{"compound": "CsInBr₃", "space_group": "Imm2", "method": "PBEsol+D3", "calculated VBM–CBM gap [eV]": 2.6}
{"compound": "MgHg₄STe₄", "space_group": "I4̄m2", "system": "at 4.5 gigapascals", "method": "rev-vdW-DF2", "calculated VBM–CBM gap [eV]": 0.0}
{"compound": "Al₂TaNbO₈", "space_group": "Imm2", "method": "WC", "calculated VBM–CBM gap [eV]": 2.4}
{"compound": "WVGe₂Si₂", "space_group": "Cm", "method": "HSE12s+SOC", "calculated VBM–CBM gap [eV]": 0.0}